At the HSE level, a pair made of Ge at a substitutional site and N at a substitutional site (Ge_{C}–N_{C}) in cubic diamond (carbon) (charge 0, spin 1/2, about Cs symmetry, nucleus: C with 3 C at 1.49 Å, with the most spin) shows a smallest-magnitude principal value of the ¹³C hyperfine tensor of 112 MHz, an intermediate-magnitude principal value of the ¹³C hyperfine tensor of 113 MHz, a largest-magnitude principal value of the ¹³C hyperfine tensor of 318 MHz and a core-polarization correction to the ¹³C Fermi-contact hyperfine coupling of -82.1 MHz.